Calculated properties

| crystal | space group | case | method | result |
|---|---|---|---|---|
| Ga$_{2}$Fe$_{2}$YC | P4/mmm | - | MACE-MPA-0 (machine-learned potential) | B$_{0}$ 136 GPa |
| AlIn$_{2}$NSb$_{2}$ | P3m1 | at 2 gigapascals | DFT-r2SCAN | average DOS within approximately ±0.2 eV of the Fermi level 0.161 states/eV per atom; Drude ħω_p (rms average over x, y and z) 2.177 eV; basal-plane Drude plasma energy ħω_p 2.360 eV; c-axis unscreened plasma energy 1.756 eV; orientationally averaged ρλ figure of merit 60.48 10⁻¹⁶ Ω m²; bulk resistivity × MFP, basal plane 52.85 10⁻¹⁶ Ω m² |
| Na2CsNbO4 | I-42m | -3% biaxial strain in the (001) plane, other dimensions held | HISS | lowest optical-branch frequency at the BZ center (negative for an imaginary mode) 96.54 cm^-1 |
| Al$_{3}$W$_{3}$Nb$_{2}$TaTi$_{3}$ | Imm2 | +2% (001) biaxial strain | PET-OMat-S+D3(BJ) (machine-learned potential) | energy difference ΔE with respect to the unstrained lattice 6.152 meV atom⁻¹; mean in-plane stress (negative in compression) 3.231 GPa |